γ-TiAl in P4/mmm, (110) surface, 11.9 Å film
functional: DFT (PBEsol)
density of states within about 0.2 eV of the Fermi level: 0.915 states/eV per atom

Ti$_3$CN$_2$ in I4/mmm, No. 139, (001) surface, 12.7 Å film
functional: DFT (PBE)
density of states within about 0.2 eV of the Fermi level: 0.355 states/eV per atom